First-principles data

| Crystal | Space group | System | Theory | Remark | Result |
|---|---|---|---|---|---|
| MgCu$_{5}$ | R32 | Br interstitial | DFT-r2SCAN | - | volume change on inserting one Br atom 38.2 Å^3; total magnetic moment of the cell with one extra Br atom relative to the pristine cell 0.00 μ_B |
| BaPd$_{2}$Ga | Pnma | (011) slab | r2SCAN+rVV10 | - | specific surface energy 0.9 J/m^2 |
| Ni2VGa | Fm-3m | - | DFT-r2SCAN | - | bulk modulus 206 GPa |
| MgRu$_{2}$O$_{6}$ | P4$_{2}$/mnm | - | DFT-HSE06 | - | calculated energy band gap 1.3 eV |
| Cu$_{8}$Zn$_{16}$GaAl$_{7}$S$_{32}$ | I-42m | - | B3LYP | - | calculated E$_{g}$^SOC 3.04 eV; density 3.66 g/cm3; signed distance to the hull of all other phases (positive above) 1 meV atom⁻¹ |
| baddeleyite (ZrO$_{2}$) | - | - | r2SCAN's bands and phonons, by Fröhlich's formula | - | Fröhlich polaron coupling constant for the carrier type with stronger coupling, using phonons from r2SCAN 3.6 |
| Hf2Mn3Ir | P63/mmc | - | DFT-r2SCAN | the magnetic order is undecided | magnetic moment 0.0 μB per atom |
| Pd5PbP | P4/mmm | (112) surface | DFT-r2SCAN | - | specific surface energy 1.1 J/m^2 |
| Au2TlSb2 | C2/m | (40-1) surface | r2SCAN+rVV10 | - | specific surface energy 0.5 J/m^2 |
| Pt7SnSi2 | I4/mmm | - | DFT-r2SCAN | - | atomic volume 16 A^3/atom |
| Y$_{4}$SbO$_{4}$(PO$_{4}$)$_{3}$ | P1 | spin polarisation off | DFT-r2SCAN | - | atomic volume 12 A^3/atom |
| IrIn$_{6}$ | P4/mmm | - | DFT-r2SCAN | - | magnetic moment 0.0 μB per atom |
| Ti$_{3}$SnO | Cmcm | - | DFT (LDA) | - | weighted surface energy γ̄ (Wulff shape) 1.69 J/m^2; area fraction of the dominant facet family in the Wulff shape 48 %; flatness of the Wulff polyhedron 1.12; elongation of the equilibrium morphology 1.13; Wulff shape sphericity Ψ 0.92; nanoparticle formation energy (size 5 nm) -1.258 eV atom⁻¹ |
| Pr$_{2}$PdO$_{4}$ | Cmce | - | DFT-r2SCAN | - | ΔE$_{f}$ -2.8 eV atom⁻¹ |
| ScMnSi | Pnma | - | DFT-r2SCAN | - | atomic volume 17 A^3/atom |
| V$_{6}$PdGa | Pm-3 | - | DFT-r2SCAN | - | ΔE$_{f}$ -0.2 eV atom⁻¹ |